Simulation summary

Q: What does rMS-RPBEl give for C_O in alpha-cristobalite silicon(IV) oxide (3.12% C-doped)?
A: The net spin moment of the cell is 2 μB and the largest spin moment on one atom is 0.844 μB.

Q: What does HSE06 give for Al_Hg (next to 1 S and 3 Se) in trigonal CdHgSSe (P3m1) (12.5% Al-doped)?
A: The theoretical widest gap near the Fermi level is 0.879 eV and the theoretical gap between filled and empty levels is 0.000 eV.